DFT results

formula	symmetry	system	method	remark	calculated band gap [eV]	measured
NiTiTeO6	P42nm, No. 102	-	HSE06	-	3.77	-
ordered Mg0.25Cd0.25Zn0.5Te	I-4, No. 82	-	DD-r2SCANH with spin-orbit coupling	-	2.35	-
Zr27Ti9BN36	Cm, No. 8	spin polarisation off	r2SCAN	-	0.00	-
ottemannite tin sesquisulfide	-	start: r²SCAN	GW (G0W0 from r2SCAN)	-	1.25	band gap = 1.09 eV
Ba3HfSn12O16	Pm, No. 6	-	HSE06	-	0.48	-
ScNi4H4	I4/m, No. 87	-	r2SCAN	-	0.00	-
CsErCdTe3	Cmcm, No. 63	-	r2SCAN+rVV10	4f levels left out	1.84	-
NiIrGa	C2/m, No. 12	-	r2SCAN	-	0.00	-
calcium titanate	R-3, No. 148	-	HSE06	-	5.44	CaTiO3 (Pnma): band gap = 3.49 eV
Li2Sr2HfSe5	C2/m, No. 12	-	r2SCAN	-	1.05	-
SrGd2O4	Pnma, No. 62	-	HSE06	-	5.10	-
cubic SrWO3	-	-	r2SCAN	-	0.00	-
Cs3InF6	Fm-3m	-	HSE06	-	7.20	-
In24V7AsO56	Fmm2	-	HSE06	-	2.81	-
Zr3WN6	Iba2, No. 45	-	r2SCANh	-	2.47	-
Ca2Al3Si	R-3m, No. 166	-	r2SCAN	-	0.00	-
MgHgSe2	Pmn21	-	HSE06	-	1.32	-
Sc3S2	P63mc, No. 186	-	r2SCAN+rVV10	-	0.00	-
K2TiTeO6	R3, No. 146	-	HSE06	-	4.18	-
Sr4Bi2O	I4mm, No. 107	-	HSE06	-	1.44	-
lutetium oxyselenide	P-3m1, No. 164	-	r2SCANh	-	3.09	-
ScAlCO	R-3m, No. 166	-	HSE06	-	1.19	-
ZnAlAsSe	R3m	-	r2SCAN+rVV10	-	1.99	-
ZrSnO4	P2/c, No. 13	-	HSE06	-	5.24	-